First-principles data

## C2H6N10S2 (space group No. 2), at 1.5 GPa
r2SCAN+D3(BJ) results
longest center-to-vertex distance in the N coordination polyhedron: 1.359 Å
(V − V_0)/V_0: -5.947 %

## As2CdLaLi (space group No. 156), -0.75% biaxial strain in the (0001) plane
mTASK results
harmonic average of the effective mass of holes over crystal directions: 0.281 m_0

## Co8SiSn3Ti4 (space group No. 166)
DFT (PBEsol) results
mean atomic volume: 13.0 Å3/atom

## ILiNiO6 (space group No. 149)
LC-ωPBE results
mean atomic volume: 10.6 Å3/atom

## CoH5Sr2 (space group No. 107)
DFT (r2SCAN) results
Debye temperature derived from elastic moduli: 405.4 K

## SrBi2S4 (space group R3m), R3m order with 10% unlike pairs
rev-vdW-DF2 results
E_form: -0.89 eV atom⁻¹

## KNbS3 (space group No. 38), -3.6% uniaxial strain along [001]
DFT (r2SCAN) results
remark: doubtful: it relaxed to a cell whose proportions differ from the given one's by over 8%
ΔE vs. the undeformed cell: 1.896 meV per atom
uniaxial normal stress (compression negative): -0.593 GPa

## Mn2MoNiO6 (space group No. 146), at 4 GPa
DFT (r2SCAN) results
remark: doubtful
a: 5.013 Å
c: 13.95 Å
mass per unit volume: 5.917 g cm⁻³
mean nearest-neighbor separation: 1.952 Å
shortest O nearest-neighbour distance: 1.902 Å
longest center-to-vertex distance in the O coordination polyhedron: 2.168 Å

## HfZrCr4 (space group P-3m1)
DFT (r2SCAN) results
density of states within about 0.4 eV of the Fermi energy: 0.805 states/eV per atom

## Ti3SSe2Te3 (space group P3m1)
rMS-RPBEl results
theoretical bandgap energy: 0.00 eV

## CsCl-type GaRu, +1.5% biaxial strain in the (001) plane, other dimensions held
PET-OMAD-S (machine-learned potential) results
remark: without LO-TO splitting
highest Γ-point phonon frequency: 207 cm^-1

## Hf3N6Ta2W (space group No. 156), +3% uniaxial strain along [11-20]
DFT (PBEsol) results
refractive index at a wavelength of 589 nm: 2.856
refractive index at a wavelength of 193 nm: 2.607

## Bi3La4Te (space group No. 13), -1% biaxial strain in the (100) plane
DFT (r2SCAN) results
a: 8.169 Å
b: 9.272 Å
c: 8.029 Å
mass per unit volume: 7.573 g cm⁻³
mean nearest-neighbor separation: 3.285 Å
shortest Bi nearest-neighbour distance: 3.274 Å

## CoCsS2 (space group No. 71), -0.75% biaxial strain in the (100) plane
DFT (r2SCAN) results
magnetization M: 0.92 Bohr magnetons per atom

## W3Ti2Si2C7 (space group R3m), +2% uniaxial strain along [0001], other dimensions held
DFT (PBEsol) results
density of states within about 0.4 eV of the Fermi energy: 0.413 states/eV per atom
ΔE vs. the undeformed cell: 5.456 meV per atom
uniaxial normal stress (compression negative): 7.061 GPa

## Nb6Pd7 (space group No. 166)
DFT (PBEsol) results
mean atomic volume: 16.0 Å3/atom

## Sc2Ni9Ga (space group P4/mmm), -2.4% biaxial strain in the (001) plane
DFT (LDA) results
density of states within about 0.4 eV of the Fermi energy: 0.999 states/eV per atom
spin polarization near the Fermi level: -5.13 %
largest on-site spin moment: 0.099 μ_B

## Re5Ga (space group Cmmm)
DFT (PBEsol) results
Debye temperature derived from elastic moduli: 279.8 K

## Bi3Sb (space group No. 229)
DFT (r2SCAN) results
theoretical bandgap energy: 0.00 eV

## Ce2O3 (space group No. 164), -3% biaxial strain in the (11-20) plane
DFT (PBEsol) results
theoretical bandgap energy: 0.00 eV
experimental value: unstrained Ce2O3 (P-3m1): band gap = 2.4 eV

## C5Mo2Ti2W (space group No. 160)
GAM results
density of states within about 0.2 eV of the Fermi energy: 0.489 states/eV per atom

## AlCu4In (space group No. 12)
DFT (r2SCAN) results
remark: without LO-TO splitting
highest Γ-point phonon frequency: 293 cm^-1

## NbRh2 (space group No. 227)
DFT (LDA) results
E_form: -0.18 eV atom⁻¹

## Ag2ZnGa2S5 (space group Cm)
PET-MAD-S 1.6 (machine-learned potential) results
mean atomic volume: 21.1 Å3/atom